Calculated properties

Crystal; Space group; System; Functional; Remark; Result
Al₂O₃ on (0001)-oriented GaN; -; "O atom (bonded to 3 Al at 1.79 to 1.85 Å; 2.5 Å from the defect's centre; 1.0 Å into the amorphous Al2O3 from the interface at the N face (000-1) of GaN) at an N vacancy (charge +3; 0.9 Å into the GaN from the interface at the N face (000-1) of GaN) in a stack"; HSE06 ΔSCF; "atoms' shifts narrowly missed their lab check; one small model of the interface; the glass has partly ordered"; ΔBE (O 1s, same atom, with defect minus without) 1.70 eV
Si₀.₇₅Ge₀.₂₅(001) channel strained to Si with HfO₂/SiO₂ as gate dielectric; -; "O atom (bonded to 2 Si at 1.61 to 1.64 Å with an angle of 128°; 3.8 Å from the defect's centre; 0.9 Å into the amorphous SiO2 from the Si0.75Ge0.25/SiO2 interface at the channel's upper face) at P on Si's site with added H (charge 0; 1.9 Å into the Si0.75Ge0.25 from the Si0.75Ge0.25/SiO2 interface at the channel's upper face) in a stack"; r²SCAN ΔSCF on HSE06 geometries; "atoms' shifts narrowly missed their lab check; one small model of the interface; the alloy is an ordered stand-in"; ΔBE (O 1s, same atom, with defect minus without) -0.17 eV
TaN(001)/a-Al₂O₃/TaN(001) stack with 4.8 extra O atoms per nm²; -; "O atom (bonded to 3 Al at 1.79 to 1.97 Å; 2.6 Å from the defect's centre; 3.8 Å into the amorphous Al2O3 from the electrode's outer plane) at F on O's site (2.1 Å into the amorphous Al2O3 from the electrode's outer plane) in a stack"; LAK ΔSCF on r²SCAN geometries; "atoms' shifts narrowly missed their lab check; one small model of the interface; the stack has a lower, rebuilt form; the shift's zero is unsure by a few tenths of an eV"; O 1s XPS chemical shift from the mean binding energy 3–5.5 Å from the metal electrode in defect-free amorphous Al₂O₃ -0.05 eV
amorphous ternary oxide containing gallium and zinc in a mole ratio of 1 to 1; -; "O atom (neighbours Ga at 1.82 Å (which has 4 O), Ga at 1.86 Å (4 O), Zn at 1.93 Å (3 O); 2.8 Å from the defect) at an O vacancy holding one H (charge +1; as H on metal; the missing O was bonded to 2 Ga and 1 Zn; nearest metals Ga at 1.8 Å, Zn at 2.0 Å, Ga at 3.1 Å, Ga at 3.5 Å and Zn at 3.6 Å)"; LAK ΔSCF on r²SCAN geometries; "not checked against measurements; a learned potential made the glass; without the cell's charged background, about 0.2 eV higher per unit of positive charge"; O 1s core-level shift (CLS) from the mean O binding energy in the pristine film 0.41 eV
a-HfO₂ on a-SiO₂; -; "O atom (bonded to 2 Si at 1.59 to 1.64 Å with an angle of 124°; 2.7 Å from the defect's centre; 2.2 Å into the amorphous SiO2 from the interface) at an O vacancy with added 2 F (charge 0; 0.5 Å into the amorphous HfO2 from the interface) in a stack"; HSE06 ΔSCF; "atoms' shifts narrowly missed their lab check; one small model of the interface; includes a wider rearrangement of the stack"; ΔBE (O 1s, same atom, with defect minus without) 0.63 eV
amorphous SiO2 on amorphous InGaZnO4; -; "O atom (bonded to 1 H at 1.01 Å, 2 In at 2.12 to 2.19 Å and 1 W at 2.37 Å; bonded to the added H and W; 6.0 Å into the amorphous InGaZnO4 from the other interface) at W on Ga's site with added H (charge +3; spin moment 1 μB; 6.8 Å into the amorphous InGaZnO4 from the interface) in a stack"; PBEsol ΔSCF on HSE06 geometries; "atoms' shifts narrowly missed their lab check; one small model of the interface; the mean of any spin-split line; includes a wider rearrangement of the stack; an unsure alignment"; ΔBE (O 1s, same atom, with defect minus without) 2.14 eV
orthorhombic Hf0.5Zr0.5O2(100) on amorphous SiO2; -; "O atom (bonded to 2 Si at 1.69 to 1.73 Å, 1 Zr at 2.47 Å and 1 Hf at 2.82 Å; 2.5 Å from the defect's centre; 0.3 Å into the amorphous SiO2 from the interface) at an O vacancy (charge +2; 0.4 Å into the orthorhombic Hf0.5Zr0.5O2 from the interface) in a stack"; r²SCAN ΔSCF on HSE06 geometries; "atoms' shifts narrowly missed their lab check; one small model of the interface; the alloy is an ordered stand-in"; ΔBE (O 1s, same atom, with defect minus without) 0.33 eV
amorphous Ga-Zn oxide (Ga:Zn = 2:1); -; "O atom (neighbours Ga at 1.84 Å (which has 4 O), Ga at 1.85 Å (4 O), Ga at 2.10 Å (4 O); 2.41 Å from the defect) at interstitial H (charge -1; as H on metal; nearest metals Ga at 1.6 Å, Zn at 1.8 Å, Ga at 2.9 Å, Ga at 3.2 Å and Zn at 3.2 Å)"; LAK ΔSCF on r²SCAN geometries; "not checked against measurements; a learned potential made the glass; usually not the lowest form at this charge; without the cell's charged background, about 0.2 eV higher per unit of positive charge"; O 1s core-level shift (CLS) from the mean O binding energy in the pristine film -0.24 eV
amorphous ternary oxide containing indium and gallium in a mole ratio of 3 to 1; -; "O atom (neighbours In at 2.10 Å (which has 5 O), In at 2.14 Å (5 O), In at 2.18 Å (5 O); 2.86 Å from the defect) at an O vacancy (charge +2; the missing O was bonded to 4 In; nearest metals In at 2.2 Å, In at 2.4 Å, In at 2.7 Å, In at 2.7 Å and In at 3.3 Å)"; r²SCAN ΔSCF; "not checked against measurements; a learned potential made the glass; includes a lasting rearrangement of the glass; without the cell's charged background, about 0.2 eV higher per unit of positive charge"; O 1s core-level shift (CLS) from the mean O binding energy in the pristine film -0.54 eV
amorphous HfO2 on amorphous In2O3; -; "O atom (bonded to 1 O at 1.42 Å and 2 In at 2.20 to 2.22 Å; 3.6 Å from the defect's centre; 3.1 Å into the amorphous In2O3 from the interface) at an In vacancy with added 3 H (charge +6; 3.0 Å into the amorphous In2O3 from the interface) in a stack"; PBEsol ΔSCF on HSE06 geometries; "atoms' shifts narrowly missed their lab check; one small model of the interface; includes a wider rearrangement of the stack; an unsure alignment"; "O 1s binding energy shift relative to the average inside the defect-free amorphous In₂O₃ 2.62 eV; O 1s core-level shift in the initial-state approximation, relative to the average for atoms inside the amorphous In₂O₃ in the absence of the defect 2.29 eV; screening contribution to the O 1s binding-energy shift with respect to the average inside the a-In₂O₃ without the defect 0.33 eV"
corundum (aluminium oxide); -; complex formed by aluminum-site yttrium and aluminum-site carbon, charge +1, atom: O with 1 C at 1.30 Å, 1 Al at 2.02 Å and 1 Y at 2.38 Å, 1.3 Å from the defect; r²SCAN ΔSCF; such values missed their lab check; "ΔBE(O 1s) vs. defect-free bulk 2.93 eV; initial-state contribution to the O 1s core-level shift relative to the perfect crystal 3.00 eV; screening contribution to the O 1s binding-energy shift with respect to the pristine crystal -0.07 eV"
m-hafnium dioxide; -; hafnium-site cadmium, charge 0, atom: O with 1 O at 1.49 Å and 3 Hf at 2.21 to 2.27 Å, 4.5 Å from the defect; PBEsol ΔSCF on r²SCAN geometries; "such values missed their lab check; less sure, as charge may have moved towards the hole"; "oxygen 1s core-electron binding energy minus its value at the same site in the defect-free lattice 2.81 eV; O 1s XPS chemical shift vs. the mean of all oxygen sites in the defect-free crystal 2.58 eV"
amorphous In-Ga-Zn oxide (In:Ga:Zn = 4:1:1); -; "O atom (neighbours Ga at 1.88 Å (which has 4 O), Ga at 1.98 Å (4 O), Zn at 2.10 Å (4 O), In at 2.18 Å (5 O); 2.41 Å from the defect) at an O vacancy holding one H (charge +1; as H on metal; the missing O was bonded to 2 In, 1 Ga and 1 Zn; nearest metals Ga at 1.6 Å, Zn at 2.1 Å, In at 2.4 Å, In at 2.5 Å and Ga at 3.2 Å)"; r²SCAN ΔSCF; "not checked against measurements; a learned potential made the glass; without the cell's charged background, about 0.2 eV higher per unit of positive charge"; O 1s core-level shift (CLS) from the mean O binding energy in the pristine film 1.20 eV
amorphous ternary oxide containing gallium and zinc in a mole ratio of 1 to 5; -; "O atom (neighbours Ga at 1.85 Å (which has 4 O), Zn at 1.93 Å (4 O), Zn at 2.08 Å (4 O); 2.67 Å from the defect) at interstitial H (charge -1; as H on metal; nearest metals Zn at 1.6 Å, Zn at 1.7 Å, Zn at 2.8 Å, Zn at 3.1 Å and Zn at 3.2 Å)"; HSE06 ΔSCF on r²SCAN geometries; "not checked against measurements; a learned potential made the glass; usually not the lowest form at this charge; includes a lasting rearrangement of the glass; without the cell's charged background, about 0.2 eV higher per unit of positive charge"; O 1s core-level shift (CLS) from the mean O binding energy in the pristine film -0.26 eV
hydroxylated hexagonal La2O3(0001), with 10.0 OH per nm²; -; "O atom (in C2H3O2; bonded to C, and to 2 La of the surface; accepting an H bond from O) of the adsorbed product of the step OH* + AcOH → OAc* + H2O, coverage 0.83 per nm²"; HSE06 ΔSCF on r²SCAN+rVV10 geometries; "not checked against measurements; one of several forms of this termination; the surface is metastable, as it has a lower form; the product may have lower forms; a little less sure, as it converged slowly"; EB(O 1s) − EB(O 1s, O bonded to C in AcOH gas) -2.59 eV
Mo(110)/m-HfO₂(010)/Mo(110) stack with 5.6 extra O atoms per nm²; -; "O atom (bonded to 3 Hf at 2.09 to 2.16 Å and 1 Ti at 2.32 Å; bonded to the added Ti; 4.3 Å into the monoclinic HfO2(010) from the electrode's outer plane) at Ti on Hf's site (3.2 Å into the monoclinic HfO2(010) from the electrode's outer plane) in a stack"; LAK ΔSCF on r²SCAN geometries; "atoms' shifts narrowly missed their lab check; one small model of the interface; the shift's zero is unsure by a few tenths of an eV"; binding-energy shift of the O 1s photoelectron line from its mean position in defect-free m-HfO₂(010) at 3–5.5 Å from the metal -0.21 eV
amorphous In-Ga-Zn oxide (In:Ga:Zn = 3:2:1); -; "O atom (neighbours Ga at 1.88 Å (which has 4 O), Ga at 1.93 Å (4 O), In at 2.13 Å (6 O); 1.45 Å from the defect) at an O vacancy (charge +2; the missing O was bonded to 1 In and 2 Ga; nearest metals Ga at 1.7 Å, In at 2.3 Å, Ga at 2.9 Å, Ga at 3.0 Å and In at 3.5 Å)"; HSE06 ΔSCF on r²SCAN geometries; "not checked against measurements; a learned potential made the glass; without the cell's charged background, about 0.2 eV higher per unit of positive charge"; O 1s core-level shift (CLS) from the mean O binding energy in the pristine film 0.75 eV
a-Al₂O₃ on a-In₃GaZn₂O₈; -; "O atom (bonded to 1 H at 0.97 Å and 2 In at 2.10 to 2.15 Å; bonded to the added H; 1.1 Å into the amorphous In3GaZn2O8 from the interface) at an O vacancy with added 2 H (charge +4; 2.3 Å into the amorphous In3GaZn2O8 from the interface) in a stack"; HSE06 ΔSCF; "atoms' shifts narrowly missed their lab check; one small model of the interface; includes a wider rearrangement of the stack; an unsure alignment; the passivant doesn't stay bonded at the defect; the defect has rebonded away from its first site"; ΔBE (O 1s, same atom, with defect minus without) 2.89 eV
bare Co(0001); -; O atom (bonded to C, and to 2 Co of the surface) of intact adsorbed tricarbonyl(1,3-cyclohexadiene)ruthenium, coverage 1.19 per nm²; r²SCAN ΔSCF on r²SCAN+rVV10 geometries; not checked against measurements; "core-level O 1s binding-energy shift (relative to O bonded to C in gaseous Ru(chd)(CO)3, after adding the adsorbate-free surface's work function) -2.66 eV; initial-state part of the O 1s shift (relative to O bonded to C in gaseous Ru(chd)(CO)3, after adding the adsorbate-free surface's work function) 0.38 eV; final-state (screening) part of the O 1s shift (relative to O bonded to C in gaseous Ru(chd)(CO)3, after adding the adsorbate-free surface's work function) -3.04 eV"
HfO2/SiO2 on Si(110); -; "O atom (bonded to 2 Hf at 1.89 to 2.06 Å with an angle of 132°; 3.4 Å from the defect's centre; 3.2 Å into the amorphous HfO2 from the SiO2/HfO2 interface nearest the channel's lower face) at interstitial H (charge -1; 3.7 Å into the amorphous HfO2 from the SiO2/HfO2 interface nearest the channel's lower face) in a stack"; HSE06 ΔSCF; "atoms' shifts narrowly missed their lab check; one small model of the interface; includes a wider rearrangement of the stack; includes this model's interface dipole"; O 1s XPS peak shift on the binding-energy scale, measured from the mean position inside the defect-free amorphous SiO₂ covering the top of the channel -2.84 eV
dicopper oxide; Pn-3m; complex formed by the copper vacancy and copper-site sodium, charge -1, atom: O with 3 Cu at 1.82 to 1.83 Å and 1 Na at 2.26 Å, 1.7 Å from the defect; PBEsol ΔSCF on r²SCAN geometries; such values missed their lab check; ΔBE(O 1s) vs. defect-free bulk -1.39 eV
amorphous ternary oxide containing indium and gallium in a mole ratio of 1 to 2; -; "O atom (neighbours Ga at 1.86 Å (which has 4 O), Ga at 1.87 Å (3 O), In at 2.27 Å (6 O); 2.2 Å from the defect) at an O vacancy (charge 0; the missing O was bonded to 1 In and 2 Ga; nearest metals Ga at 1.2 Å, In at 2.2 Å, Ga at 2.6 Å, Ga at 2.8 Å and Ga at 3.5 Å)"; LAK ΔSCF on r²SCAN geometries; "not checked against measurements; a learned potential made the glass"; O 1s core-level shift (CLS) from the mean O binding energy in the pristine film -0.25 eV
hafnium zirconate; Pc; complex formed by hafnium-site yttrium and hafnium-site magnesium, polar orthorhombic phase, Hf and Zr in alternate (001) planes, charge -1, atom: O with 1 O at 1.51 Å, 1 Mg at 1.99 Å, 1 Zr at 2.22 Å and 1 Y at 3.05 Å, 2.0 Å from the defect; PBEsol ΔSCF on r²SCAN geometries; "such values missed their lab check; less sure, as charge may have moved towards the hole"; "oxygen 1s core-electron binding energy minus its value at the same site in the defect-free lattice 1.98 eV; O 1s XPS chemical shift vs. the mean of all oxygen sites in the defect-free crystal 1.75 eV"
bare β-Si3N4(0001); -; O atom (bonded to C and Al, and to Si of the surface) of intact adsorbed AlMe2(OiPr), coverage 0.67 per nm²; r²SCAN ΔSCF on r²SCAN+rVV10 geometries; "not checked against measurements; the surface is metastable, as it has a lower form; at best metastable, as a reacted form is lower"; "O 1s core-electron binding energy shift (ΔCEBE) from O bonded to both C and Al in an isolated (CH3)2AlOCH(CH3)2 molecule 2.35 eV; initial-state part of the O 1s shift (relative to O bonded to C and Al in gaseous AlMe2(OiPr)) 3.67 eV; final-state (screening) part of the O 1s shift (relative to O bonded to C and Al in gaseous AlMe2(OiPr)) -1.32 eV"